DFT results

Q: What does GGA-PBEsol give for GaY3N4 [P-4m2, #115]?
A: The GH is 30.78 GPa, the modulus of elasticity (Hill average) is 85.30 GPa, the C11 is 193.7 GPa, the C12 is 78.71 GPa and the C13 is 115.3 GPa.

Q: What does PET-OMAD-S (machine-learned potential) give for hexagonal Li3P [P6_3/mmc, #194]?
A: The GH is 34.17 GPa, the modulus of elasticity (Hill average) is 79.71 GPa, the C11 is 98.85 GPa, the C12 is 21.87 GPa, the C13 is 1.81 GPa and the C33 is 109.7 GPa.

Q: What does GGA-PBEsol give for Al6PN5 [P31m]?
A: The GH is 96.29 GPa, the modulus of elasticity (Hill average) is 243.5 GPa, the highest Γ-point phonon frequency of the simulation cell is 718.7 cm⁻¹, the alloy formation enthalpy from the P63mc parent compounds AlN and AlP is 115.8 meV/atom, the Voigt-Reuss-Hill Poisson ratio ν_VRH is 0.264 and the vL (polycrystal) is 9.841 km s⁻¹.

Task: estimate the GGA-PBEsol result for AlInP2 [P3m1, #156].
Answer: GH 36.96 GPa, modulus of elasticity (Hill average) 95.35 GPa, C11 128.4 GPa, C12 54.01 GPa and C13 40.72 GPa